Simulation summary

1. rocksalt lutetium bismuthide [Fm3̄m, cubic], relaxed using the r2SCAN functional: r2SCAN with spin–orbit coupling (remark: without dispersion, so weakly bound layers or chains may lie too far apart) ⟨vF⟩ 7.57 ×10⁵ m/s
2. fcc Rh Σ5 (210)[001] symmetric tilt grain boundary with Sc segregant, occupying Rh lattice sites, 6.19 solutes per nm²: PBEsol + Landauer transport (remark: the same calculation in r2SCAN missed its lab check on pure metals' clean boundaries; may not be converged) additional specific resistance due to the solute 0.332 fΩ m², RA product 0.649 fΩ m², 1 − T̄ (T̄ = mean electron transmission probability) 60.3 %, Landauer conductance per unit cross-sectional area 0.9294 ×10¹⁵ S/m²
3. HfBr4 adsorbed on bare θ-TaN(0001), ending in Ta, coverage 1.12 per nm², intact: r2SCAN+rVV10 (remark: partly dissociated, with a bond stretched by over 18%; the surface is metastable, as it has a lower form; at best metastable, as a reacted form is lower in r2SCAN+rVV10) shortest interfacial Hf-Ta bond, adsorbate Hf to substrate Ta 2.81 Å, shortest interfacial Br-Ta bond, adsorbate Br to substrate Ta 2.70 Å, largest-magnitude change in Br-Hf bond length on adsorption (signed) 0.640 Å
4. otherwise clean Ge(001)-2×1 in which the first atom's dimer partner is one Sn atom, reaction Cl* + H* → HCl(g) (recombinative desorption) at neighbouring atoms of two dimers in one row (Ge-Cl and Ge-H), 2.56 nm² simulation cell: r2SCAN+rVV10 (remark: this method missed its lab check on barriers) activation energy barrier (Ea) 1.42 eV, reverse activation energy from the adsorbed products 0.01 eV, ΔE‡_overall, largest rise from any state to a subsequent one, desorption step included 1.82 eV
5. gaseous CrCl⁺, quintet, cation of: chromium monochloride: ωB97X-D3(BJ) d(Cr–Cl) 2.107 Å
6. vacant O site near the junction of Si₄O₅N₂ with the (001) surface of Si, 1.9 Å into the amorphous Si4O5N2 from interface 1, total charge 0, reaction: among the atoms of Si-Si + H2O, a step that breaks Si-Si and O-H and forms Si-H and Si-H: r2SCAN+rVV10 (remark: one path at one site in one model; a more direct path may be much lower; not checked against measurements) relative energy of the transition state (zero: separated neutral site and H₂O gas molecule) 1.20 eV
7. a-GaZnO (Ga:Zn = 1:5), Zn atom (neighbours O at 1.83, 1.91 and 2.09 Å; nearest metal Ga at 2.79 Å; 1.91 Å from the defect) at an O vacancy (charge +1; the missing O was bonded to 1 Ga and 3 Zn; nearest metals Ga at 1.7 Å, Zn at 1.9 Å, Zn at 2.5 Å, Zn at 2.7 Å and Ga at 3.2 Å): DFT (r2SCAN) (remark: a learned potential made the glass; this form is never the stable one in HSE06) spin-up minus spin-down s-electron count in the atomic PAW sphere 0.007 electrons, p component of the local spin magnetization in the PAW sphere 0.025 electrons, d-orbital spin population in the atom's PAW sphere 0.022 electrons
8. gas-phase reaction HfCpCl3 + cyclo[OSiH2OSiH2OSiH2] → Hf(OSiH2OSiH2OSiH2(cyclo[CHCHCHCHCH]))Cl3, second reactant: a molecular model of a siloxane ring of three Si; surface modeled: silica: ωB97X-D3(BJ) (remark: the new group bends back onto the metal, which a surface may not allow) partial charge on the product's hafnium atom (Hirshfeld scheme) 0.68 e, reaction-centre Si charge in the product by Hirshfeld partitioning 0.39 e
9. amorphous In-Ga-Zn-O (In:Ga:Zn = 2:1:2), In atom (neighbours O at 2.08, 2.13, 2.13, 2.17, 2.34 and 2.50 Å; nearest metal Ga at 2.88 Å; 5.6 Å from the defect) at an O vacancy (charge +1; the missing O was bonded to 1 In, 1 Ga and 1 Zn; nearest metals In at 2.1 Å, Zn at 2.2 Å, Ga at 2.5 Å, Zn at 3.4 Å and Zn at 3.5 Å): HSE06 on r2SCAN geometries (remark: a learned potential made the glass; it may ionize in a larger cell; this form is never the stable one in HSE06) spin-up minus spin-down s-electron count in the atomic PAW sphere 0.003 electrons, p component of the local spin magnetization in the PAW sphere 0.002 electrons, d-orbital spin population in the atom's PAW sphere 0.001 electrons
10. amorphous indium gallium zinc oxide (In:Ga:Zn = 3:2:1 in atomic ratio) with interstitial hydrogen, site-averaged value: DD-PBE0 (remark: a learned potential made the glass; leaves out levels buried in the valence band, so may be too shallow) occupied Kohn–Sham level of H with respect to the conduction-band bottom at charge -1 -2.76 eV
11. oxygen vacancy in amorphous InGaZnO₄, averaged over samples: HISS + transition-state theory with r2SCAN prefactors (remark: a learned potential made the glass; not checked against measurements) diffusion activation energy of the defect (charge state +2, 100–400 °C) 1.54 eV
12. (2×2)-O/Ru(0001) (0.25 ML, hcp hollow), Cl atom (in Cl2Si; bonded to Si) of reacted SiCl4 (split into Cl2Si (on O and Ru) and 2 × Cl (on Ru)), surface coverage 0.99 nm⁻²: PBEsol ΔSCF on r2SCAN+rVV10 geometries (remark: its lab check passed, but had no case like this; other products may be lower) binding energy Eb of the chlorine 2p3/2 level with respect to the Fermi energy after calibration to one experimental line 198.96 eV